First-principles data

- α-cristobalite SiO2(101) with a single-silanol density of 4.9 nm⁻², band of the O-H stretch of OH bonded to La (one mode per cell) at the reacting site before the step La-O-H* + HfCl4 → La-O-HfCl3* + HCl (earlier: LaCp3 binds at O-H and loses Cp as CpH, then H2O replaces the grafted group's Cp with OH, releasing CpH (twice)), 1.6 nm² surface cell: rev-vdW-DF2 (remark: not checked against measurements; other bonds also changed, which the equation doesn't show) per-cell infrared absorption intensity for light polarized normal to the surface 65 km/mol